Simulation summary

With r²SCAN molecular dynamics, we obtain for one impact of a neutral 5 eV H atom on bare Mo(110) surface (incident along the normal, on a line that passes 0.87 Å from Mo at the top and 0.84 Å from Mo 2.1 Å below the top, slab at 0 K) (remark: not checked against measurements; one trajectory, not a mean; leaves out the loss to the electrons, which may be larger) an exit angle of the reflected H (from the normal) of 78 degrees and a scattering angle of the reflected H (from its incident direction) of 102 degrees.